DFT results

## NaLiBe2P2 (P-3m1), (11-20) surface, 7.3 Å film
HSEsol results
remark: doubtful: it includes the strain energy of another functional's geometry
surface energy per unit area: 0.81 J m-2

## barium titanate (BaTiO3) (#11), (001) slab, 18.9-Å-thick slab
HSE06 results
surface energy per unit area: 0.38 J m-2

## Pd2CuAl3 (P-3m1), (11-20) surface, 6.4 Å film
r2SCAN results
surface energy per unit area: 1.32 J m-2

## (10-10)-oriented Al5Si surface (#189), 4.2-Å-thick slab
r2SCAN results
surface energy per unit area: 1.04 J m-2

## (100)-oriented Cl6K2LiSc surface (#87), 10.3-Å-thick slab
HISS results
remark: doubtful: it includes the strain energy of another functional's geometry
surface energy per unit area: 0.28 J m-2

## (11-20)-oriented AlOZr6 surface (#148), 4.2-Å-thick slab
PBEsol results
surface energy per unit area: 2.03 J m-2

## La4AuAg2Ga (R-3m), (11-20) surface, 7.9 Å film
r2SCAN+SOC results
surface energy per unit area: 0.85 J m-2

## (101)-oriented NiPdSn4 surface (#123), 14.6-Å-thick slab
MACE-MPA-0 (machine-learned potential) results
surface energy per unit area: 0.53 J m-2

## (101)-oriented CuY3Zn2 surface (#123), 6.6-Å-thick slab
HSE06 results
remark: doubtful: it includes the strain energy of another functional's geometry
surface energy per unit area: 1.32 J m-2

## (11-20)-oriented Au3Pt surface (#166), 8.5-Å-thick slab
HSE06 results
remark: doubtful: it includes the strain energy of another functional's geometry
surface energy per unit area: 1.26 J m-2

## (010)-oriented CrNb5 surface (#65), 13.4-Å-thick slab
r2SCAN results
surface energy per unit area: 2.18 J m-2

## (110)-oriented C3Ti2Zr surface (#139), 8.9-Å-thick slab
HSE06 results
remark: doubtful: it includes the strain energy of another functional's geometry
surface energy per unit area: 1.63 J m-2